DFT results

* gas-phase dissociation Co(NMe2)2⁻ → Co(NMe2) + NMe2⁻: ωB97M-V//ωB97X-D3(BJ) (remark: not checked against measurements; a ground state's spin is unsure; spin-contaminated) dissociation energy at 0 K 3.55 eV